Simulation summary

| Compound | Symmetry | System | Method | Vacuum work function [eV] | measured |
|---|---|---|---|---|---|
| monoclinic Pt5Rh2Mo2(100) | C2/m | t_film = 8.2 Å | r2SCAN+SOC | 4.99 | - |
| SrB6 | Pm-3m | (110) surface, 14.8 Å film | TPSS | 4.75 | SrB6 (Pm-3m): work function 2.67 eV (Richardson constant 0.14 A/cm2K2) |
| tetragonal Zn4CuHf5(101) | P4/mmm | t_film = 9.5 Å | r2SCAN+SOC | 4.06 | - |
| AgBaSb | - | (100)-oriented slab, roughly 7 angstroms thick, using the ordered phase's crystallographic axes, outermost silver atoms replaced by gold | MS-B86bl | 3.09 | - |
| PtCuAl | F-43m | (110) surface, 6.1 Å film | r2SCAN+SOC | 4.57 | - |
| tetragonal Sr2As(100) | I4/mmm | t_film = 11.9 Å | r2SCAN meta-GGA | 2.45 | - |
| orthorhombic PdV4(100) | Fmmm | t_film = 7.7 Å | WC | 3.55 | - |
| rhombohedral GaTi2C(11-20) | R3m | t_film = 6.1 Å | r2SCAN meta-GGA | 2.96 | - |